1. skutterudite iridium triantimonide: r2SCAN meta-GGA lattice thermal conductivity in its best direction at 300 K by the Boltzmann equation in r2SCAN 17.26 W/(m K), free path beyond which half of the heat is carried at 300 K by the Boltzmann equation in r2SCAN 240.4 nm, mean lattice thermal conductivity with one isotope of each element at 300 K by the Boltzmann equation in r2SCAN 17.44 W/(m K), share of the heat-carrying phonons' scattering that is by four-phonon collisions at 300 K by the Boltzmann equation in r2SCAN 3 %
2. Na₃BiMg₂O₆ (space group C2/m): r2SCAN meta-GGA lattice thermal conductivity in its best direction at 300 K by the Boltzmann equation in r2SCAN 7.05 W/(m K), free path beyond which half of the heat is carried at 300 K by the Boltzmann equation in r2SCAN 28.9 nm, mean lattice thermal conductivity with one isotope of each element at 300 K by the Boltzmann equation in r2SCAN 6.07 W/(m K), share of the heat-carrying phonons' scattering that is by four-phonon collisions at 300 K by the Boltzmann equation in r2SCAN 6 %
3. CsNaZrF₆ (space group F4̄3m), temperature: 300: r2SCAN meta-GGA lattice thermal conductivity in its best direction at 300 K by the Boltzmann equation in r2SCAN 0.99 W/(m K), lattice thermal conductivity in its worst direction at 300 K by the Boltzmann equation in r2SCAN 0.99 W/(m K), ratio of the best direction's lattice thermal conductivity to the worst's at 300 K by the Boltzmann equation in r2SCAN 1.00, mean lattice thermal conductivity with one isotope of each element at 300 K by the Boltzmann equation in r2SCAN 0.99 W/(m K), mean width of the phonons, as a share of their frequency, at 300 K by the Boltzmann equation in r2SCAN 6.0 %, share of the lattice thermal conductivity that is tunnelling between modes at 300 K by the Boltzmann equation in r2SCAN 18 %
4. beta-strontium bromide (space group Fm3̄m), temperature: 300: r2SCAN+rVV10 lattice thermal conductivity in its best direction at 300 K by the Boltzmann equation in r2SCAN 1.73 W/(m K), lattice thermal conductivity in its worst direction at 300 K by the Boltzmann equation in r2SCAN 1.73 W/(m K), ratio of the best direction's lattice thermal conductivity to the worst's at 300 K by the Boltzmann equation in r2SCAN 1.00, mean lattice thermal conductivity with one isotope of each element at 300 K by the Boltzmann equation in r2SCAN 1.73 W/(m K), mean width of the phonons, as a share of their frequency, at 300 K by the Boltzmann equation in r2SCAN 6.6 %, share of the lattice thermal conductivity that is tunnelling between modes at 300 K by the Boltzmann equation in r2SCAN 11 %
5. ZrRuTe (space group F-43m), temperature: 300: r2SCAN meta-GGA lattice thermal conductivity in its best direction at 300 K by the Boltzmann equation in r2SCAN 18.36 W/(m K), lattice thermal conductivity in its worst direction at 300 K by the Boltzmann equation in r2SCAN 18.36 W/(m K), ratio of the best direction's lattice thermal conductivity to the worst's at 300 K by the Boltzmann equation in r2SCAN 1.00, mean lattice thermal conductivity with one isotope of each element at 300 K by the Boltzmann equation in r2SCAN 20.15 W/(m K), mean width of the phonons, as a share of their frequency, at 300 K by the Boltzmann equation in r2SCAN 0.3 %, share of the lattice thermal conductivity that is tunnelling between modes at 300 K by the Boltzmann equation in r2SCAN 1 %
6. CsPdSe₂ (space group C2/m), temperature: 300: r2SCAN+rVV10 lattice thermal conductivity in its best direction at 300 K by the Boltzmann equation in r2SCAN 0.82 W/(m K), mean lattice thermal conductivity with one isotope of each element at 300 K by the Boltzmann equation in r2SCAN 0.61 W/(m K), share of the heat-carrying phonons' scattering that is by four-phonon collisions at 300 K by the Boltzmann equation in r2SCAN 13 %, free path beyond which half of the heat is carried at 300 K by the Boltzmann equation in r2SCAN 8.4 nm
7. Al₂UO₆ (space group P3̄1m), temperature: 300: r2SCAN meta-GGA lattice thermal conductivity in its best direction at 300 K by the Boltzmann equation in r2SCAN 22.16 W/(m K), lattice thermal conductivity in its worst direction at 300 K by the Boltzmann equation in r2SCAN 21.78 W/(m K), ratio of the best direction's lattice thermal conductivity to the worst's at 300 K by the Boltzmann equation in r2SCAN 1.02, mean lattice thermal conductivity with one isotope of each element at 300 K by the Boltzmann equation in r2SCAN 21.93 W/(m K), mean width of the phonons, as a share of their frequency, at 300 K by the Boltzmann equation in r2SCAN 1.0 %, share of the lattice thermal conductivity that is tunnelling between modes at 300 K by the Boltzmann equation in r2SCAN 2 %
8. aluminum niobate (space group I4₁md), temperature: 300: r2SCAN meta-GGA lattice thermal conductivity in its best direction at 300 K by the Boltzmann equation in r2SCAN 6.89 W/(m K), lattice thermal conductivity in its worst direction at 300 K by the Boltzmann equation in r2SCAN 5.19 W/(m K), ratio of the best direction's lattice thermal conductivity to the worst's at 300 K by the Boltzmann equation in r2SCAN 1.33, mean lattice thermal conductivity with one isotope of each element at 300 K by the Boltzmann equation in r2SCAN 6.32 W/(m K), mean width of the phonons, as a share of their frequency, at 300 K by the Boltzmann equation in r2SCAN 3.5 %, share of the lattice thermal conductivity that is tunnelling between modes at 300 K by the Boltzmann equation in r2SCAN 11 %
9. CsWO₂(AsO₄) (space group Fddd), temperature: 300: r2SCAN meta-GGA lattice thermal conductivity in its best direction at 300 K by the Boltzmann equation in r2SCAN 1.05 W/(m K), mean lattice thermal conductivity with one isotope of each element at 300 K by the Boltzmann equation in r2SCAN 0.87 W/(m K), share of the heat-carrying phonons' scattering that is by four-phonon collisions at 300 K by the Boltzmann equation in r2SCAN 38 %, free path beyond which half of the heat is carried at 300 K by the Boltzmann equation in r2SCAN 3.9 nm
10. trirutile zinc tantalate: r2SCAN meta-GGA lattice thermal conductivity in its best direction at 300 K by the Boltzmann equation in r2SCAN 4.53 W/(m K), free path beyond which half of the heat is carried at 300 K by the Boltzmann equation in r2SCAN 10.0 nm, mean lattice thermal conductivity with one isotope of each element at 300 K by the Boltzmann equation in r2SCAN 4.34 W/(m K), share of the heat-carrying phonons' scattering that is by four-phonon collisions at 300 K by the Boltzmann equation in r2SCAN 13 %
11. marcasite-type ruthenium ditelluride, temperature: 300: r2SCAN meta-GGA lattice thermal conductivity in its best direction at 300 K by the Boltzmann equation in r2SCAN 26.35 W/(m K), lattice thermal conductivity in its worst direction at 300 K by the Boltzmann equation in r2SCAN 21.17 W/(m K), ratio of the best direction's lattice thermal conductivity to the worst's at 300 K by the Boltzmann equation in r2SCAN 1.24, mean lattice thermal conductivity with one isotope of each element at 300 K by the Boltzmann equation in r2SCAN 26.82 W/(m K), mean width of the phonons, as a share of their frequency, at 300 K by the Boltzmann equation in r2SCAN 0.2 %, share of the lattice thermal conductivity that is tunnelling between modes at 300 K by the Boltzmann equation in r2SCAN 0.0 %
12. Dy₂OS₂ (space group P2₁/c), temperature: 300, grain: 5: r2SCAN meta-GGA lattice thermal conductivity in its best direction at 300 K by the Boltzmann equation in r2SCAN 4.31 W/(m K), mean lattice thermal conductivity with one isotope of each element at 300 K by the Boltzmann equation in r2SCAN 3.76 W/(m K), share of the heat-carrying phonons' scattering that is by four-phonon collisions at 300 K by the Boltzmann equation in r2SCAN 4 %, free path beyond which half of the heat is carried at 300 K by the Boltzmann equation in r2SCAN 45.0 nm
13. Li₆O₂(O₂) (space group C2/m), temperature: 300: r2SCAN meta-GGA lattice thermal conductivity in its best direction at 300 K by the Boltzmann equation in r2SCAN 8.18 W/(m K), mean lattice thermal conductivity with one isotope of each element at 300 K by the Boltzmann equation in r2SCAN 7.21 W/(m K), share of the heat-carrying phonons' scattering that is by four-phonon collisions at 300 K by the Boltzmann equation in r2SCAN 12 %, free path beyond which half of the heat is carried at 300 K by the Boltzmann equation in r2SCAN 11.0 nm
14. CuGaGe₂P₄ (space group I4̄), temperature: 300: r2SCAN meta-GGA lattice thermal conductivity in its best direction at 300 K by the Boltzmann equation in r2SCAN 51.66 W/(m K), lattice thermal conductivity in its worst direction at 300 K by the Boltzmann equation in r2SCAN 48.54 W/(m K), ratio of the best direction's lattice thermal conductivity to the worst's at 300 K by the Boltzmann equation in r2SCAN 1.06, mean lattice thermal conductivity with one isotope of each element at 300 K by the Boltzmann equation in r2SCAN 54.83 W/(m K), mean width of the phonons, as a share of their frequency, at 300 K by the Boltzmann equation in r2SCAN 0.6 %, share of the lattice thermal conductivity that is tunnelling between modes at 300 K by the Boltzmann equation in r2SCAN 0.0 %
15. cesium thorate (space group C2/m), temperature: 300: r2SCAN meta-GGA lattice thermal conductivity in its best direction at 300 K by the Boltzmann equation in r2SCAN 1.34 W/(m K), lattice thermal conductivity in its worst direction at 300 K by the Boltzmann equation in r2SCAN 0.71 W/(m K), ratio of the best direction's lattice thermal conductivity to the worst's at 300 K by the Boltzmann equation in r2SCAN 1.88, mean lattice thermal conductivity with one isotope of each element at 300 K by the Boltzmann equation in r2SCAN 1.04 W/(m K), mean width of the phonons, as a share of their frequency, at 300 K by the Boltzmann equation in r2SCAN 6.0 %, share of the lattice thermal conductivity that is tunnelling between modes at 300 K by the Boltzmann equation in r2SCAN 28 %
16. Ag₂BeSiO₄ (space group C222), temperature: 300: r2SCAN meta-GGA lattice thermal conductivity in its best direction at 300 K by the Boltzmann equation in r2SCAN 35.30 W/(m K), mean lattice thermal conductivity with one isotope of each element at 300 K by the Boltzmann equation in r2SCAN 28.87 W/(m K), share of the heat-carrying phonons' scattering that is by four-phonon collisions at 300 K by the Boltzmann equation in r2SCAN 13 %, free path beyond which half of the heat is carried at 300 K by the Boltzmann equation in r2SCAN 31.4 nm
17. ScAlO3 (space group R3m), temperature: 300: r2SCAN meta-GGA lattice thermal conductivity in its best direction at 300 K by the Boltzmann equation in r2SCAN 22.68 W/(m K), lattice thermal conductivity in its worst direction at 300 K by the Boltzmann equation in r2SCAN 18.32 W/(m K), ratio of the best direction's lattice thermal conductivity to the worst's at 300 K by the Boltzmann equation in r2SCAN 1.24, mean lattice thermal conductivity with one isotope of each element at 300 K by the Boltzmann equation in r2SCAN 21.24 W/(m K), mean width of the phonons, as a share of their frequency, at 300 K by the Boltzmann equation in r2SCAN 1.5 %, share of the lattice thermal conductivity that is tunnelling between modes at 300 K by the Boltzmann equation in r2SCAN 1 %
18. Dy₂O₂Se (space group P3̄m1), temperature: 300: r2SCAN meta-GGA lattice thermal conductivity in its best direction at 300 K by the Boltzmann equation in r2SCAN 17.57 W/(m K), mean lattice thermal conductivity with one isotope of each element at 300 K by the Boltzmann equation in r2SCAN 16.04 W/(m K), share of the heat-carrying phonons' scattering that is by four-phonon collisions at 300 K by the Boltzmann equation in r2SCAN 6 %, free path beyond which half of the heat is carried at 300 K by the Boltzmann equation in r2SCAN 45.3 nm
19. Cs₄UO₅ (space group I4), temperature: 300: r2SCAN meta-GGA lattice thermal conductivity in its best direction at 300 K by the Boltzmann equation in r2SCAN 1.23 W/(m K), lattice thermal conductivity in its worst direction at 300 K by the Boltzmann equation in r2SCAN 1.19 W/(m K), ratio of the best direction's lattice thermal conductivity to the worst's at 300 K by the Boltzmann equation in r2SCAN 1.03, mean lattice thermal conductivity with one isotope of each element at 300 K by the Boltzmann equation in r2SCAN 1.21 W/(m K), mean width of the phonons, as a share of their frequency, in r2SCAN at 300 K 4.9 %, share of the lattice thermal conductivity that is tunnelling between modes in r2SCAN at 300 K 10 %
20. Na4Be4AsP3 (space group P-6m2), temperature: 300: r2SCAN meta-GGA lattice thermal conductivity in its best direction at 300 K by the Boltzmann equation in r2SCAN 15.21 W/(m K), mean lattice thermal conductivity with one isotope of each element at 300 K by the Boltzmann equation in r2SCAN 10.73 W/(m K), share of the heat-carrying phonons' scattering that is by four-phonon collisions at 300 K by the Boltzmann equation in r2SCAN 22 %, free path beyond which half of the heat is carried at 300 K by the Boltzmann equation in r2SCAN 17.0 nm
21. CsSrBiO₃ (space group P3), temperature: 300: r2SCAN meta-GGA lattice thermal conductivity in its best direction at 300 K by the Boltzmann equation in r2SCAN 1.85 W/(m K), mean lattice thermal conductivity with one isotope of each element at 300 K by the Boltzmann equation in r2SCAN 1.47 W/(m K), share of the heat-carrying phonons' scattering that is by four-phonon collisions at 300 K by the Boltzmann equation in r2SCAN 9 %, free path beyond which half of the heat is carried at 300 K by the Boltzmann equation in r2SCAN 21.4 nm
22. 2H-copper scandium oxide, temperature: 300: r2SCAN meta-GGA lattice thermal conductivity in its best direction at 300 K by the Boltzmann equation in r2SCAN 30.69 W/(m K), lattice thermal conductivity in its worst direction at 300 K by the Boltzmann equation in r2SCAN 20.47 W/(m K), ratio of the best direction's lattice thermal conductivity to the worst's at 300 K by the Boltzmann equation in r2SCAN 1.50, mean lattice thermal conductivity with one isotope of each element at 300 K by the Boltzmann equation in r2SCAN 24.49 W/(m K), mean width of the phonons, as a share of their frequency, at 300 K by the Boltzmann equation in r2SCAN 1.4 %, share of the lattice thermal conductivity that is tunnelling between modes at 300 K by the Boltzmann equation in r2SCAN 1 %
23. K2Li3InO4 (space group P-1), temperature: 300: r2SCAN meta-GGA lattice thermal conductivity in its best direction at 300 K by the Boltzmann equation in r2SCAN 1.99 W/(m K), mean lattice thermal conductivity with one isotope of each element at 300 K by the Boltzmann equation in r2SCAN 1.64 W/(m K), share of the heat-carrying phonons' scattering that is by four-phonon collisions at 300 K by the Boltzmann equation in r2SCAN 20 %, free path beyond which half of the heat is carried at 300 K by the Boltzmann equation in r2SCAN 11.8 nm
24. zinc titanium nitride (space group I4̄2d), temperature: 300: r2SCAN meta-GGA lattice thermal conductivity in its best direction at 300 K by the Boltzmann equation in r2SCAN 30.07 W/(m K), mean lattice thermal conductivity with one isotope of each element at 300 K by the Boltzmann equation in r2SCAN 28.89 W/(m K), share of the heat-carrying phonons' scattering that is by four-phonon collisions at 300 K by the Boltzmann equation in r2SCAN 4 %, free path beyond which half of the heat is carried at 300 K by the Boltzmann equation in r2SCAN 163.4 nm